ordered Hg₀.₅Zn₀.₅S, (110) thin film, ca. 8 Å thick, in the ordered crystal's own setting, outermost S sites occupied by Se | vdW-DF2 | ionization energy: 5.97 eV
Al₃Ru₄W (space group I4/mmm, No. 139), Cd incorporated on the Al sublattice (site 1 of 2), 1 out of 12 | DFT (PBEsol) | density of states within about 0.4 eV of the Fermi level: 0.441 states/eV per atom